Calculations on a complex of hafnium-site tungsten and a missing oxygen atom in m-hafnium oxide (charge 0, spin 1, on the O site with 4 Hf at a mean 2.20 Å, about C1 symmetry, nucleus: Hf with 6 O at 2.01 to 2.27 Å, 3.32 Å from the atom with the most spin) with DD-PBE0 on HSE06 geometries yield a N↑ − N↓ in the atom's Voronoi cell of -0.019 electrons.
Calculations on a complex of silicon-site beryllium and silicon-site scandium in 4H-silicon carbide (P6₃mc) (4H polytype, charge -2, spin 1/2, on the hexagonal site of Si and the quasi-cubic site of Si, about Cs symmetry, nucleus: Si with 4 C at 1.83 to 1.90 Å, 1.83 Å from the atom with the most spin, mean of 2 alike) with PBEsol on HSE06 geometries yield a N↑ − N↓ in the atom's Voronoi cell of 0.009 electrons.